Compound; System; Method; Shortest bond length from Al to Cl [Å]; Longest bond length from Al to Cl [Å]; Bond length from Al to hydroxide [Å]; Shortest bond length from Al to water [Å]; Longest bond length from Al to water [Å]
aqueous [AlCl2(OH)(H2O)3]; octahedral, singlet; B3LYP-D4/C-PCM with no outer waters; 2.303; 2.315; 1.791; 1.994; 2.029